CuInGeS4 [I-4]
functional: r²SCAN
ω$_{LO}$,max: 397 cm⁻¹

layered antiperovskite Li7O2Br3 [I4/mmm], holes
functional: HSE06 + spin-orbit coupling
peak relaxation-time-normalized power factor at 300 K: 17 ×10¹⁰ W/(m K² s)
peak relaxation-time-normalized power factor at 600 K: 38 ×10¹⁰ W/(m K² s)
peak relaxation-time-normalized power factor at 900 K: 44 ×10¹⁰ W/(m K² s)